formula, symmetry, theory, bulk elastic modulus [GPa]
Ga5P4As, No. 119, MACE-MPA-0 (machine-learned potential), 79
Ga2CdGeN4, No. 121, MACE-MPA-0+D3(BJ) (machine-learned potential), 167
Cd2MgCl6, No. 12, rVV10, 25
CaHe2ZrF6, No. 225, PBEsol, 59